Within r2SCAN + defect scattering theory, nitrogen displaced off-center from the titanium lattice site in orthorhombic TiSi2 (Fddd) (a < b < c axis setting) (remark: not checked against measurements) is found to have a residual resistivity in the dilute limit (averaged over directions) of 27.7 μΩ cm per at.%, a residual resistivity in the dilute limit (along a) of 28.2 μΩ cm per at.%, a residual resistivity in the dilute limit (along b) of 28.8 μΩ cm per at.% and a residual resistivity in the dilute limit (along c) of 26.2 μΩ cm per at.%.